DFT results

SnGeBi2Se5 [Cm], (010) surface, 11.6 Å film / LDA / computed lowest direct bandgap 0.942 eV
Cr2SnSi3 [C2] / PET-OMat-S (machine-learned potential) (remark: doubtful: the cell and its end members may not have kept one structure) / CrSi$_{2}$–CrSn$_{2}$ mixing energy (Fddd endmembers as reference) 248.6 meV per atom
La3ScZn4 [P4/mmm] / HSE06 / D(E) averaged from about 0.4 eV below to about 0.4 eV above E$_{F}$ 0.821 states/eV per atom
RuNi8 [I4/mmm] / PBEsol / enthalpy of formation 0.05 eV atom⁻¹
tetragonal Ti$_{3}$TaCoAl$_{5}$ [P4mm] / PET-OMat-S (machine-learned potential) / elastic modulus C$_{44}$ 114.4 GPa / Poisson's ratio from the Hill-averaged bulk and shear moduli 0.251 / longitudinal sound velocity v$_{l}$ (polycrystalline) 6.336 km/s / transverse wave speed c$_{T}$ in a polycrystalline solid 3.654 km/s / θ$_{D}$^el 485.3 K
trigonal Fe$_{6}$SiGe$_{2}$ [P31m], neutral v$_\text{Fe}$ center (4-fold site), 27-atom simulation cell, with respect to the elemental phases / HSE06 (remark: doubtful: it includes the strain energy of another functional's geometry) / energy of formation 0.04 eV
monoclinic MgCu$_{2}$SiSSe$_{3}$ [Cm], Te$_\text{S}$ center, substituted fraction x = 1/4 / PBEsol / substitutional energy 1.22 eV
trigonal YHBrI [P-3m1], two-dimensional (2D) nanosheet, 3 layers thick / HSE06+D3 (remark: doubtful) / ionization potential 6.61 eV